First-principles data

PBEsol predicts that Ba₄Ga₄Al₃Si (barium gallium aluminum silicide) [I4̄2m] has a formation enthalpy of -0.4 eV/atom.
PBEsol on HSE06 bands + SOC gives C1 Ga1 N1 Si1 [P3m1] a 300 K electron mobility averaged over x, y and z of 975.9 cm²/(V s), a 300 K electron mobility parallel to the basal plane of 939.9 cm²/(V s), an electron mobility μ_e in the c direction at 300 K of 1048 cm²/(V s), a directionally averaged hole mobility at 300 K of 85.41 cm²/(V s), a hole mobility in the ab plane at 300 K of 101.3 cm²/(V s) and an out-of-plane (c-axis) hole mobility at 300 K of 53.56 cm²/(V s).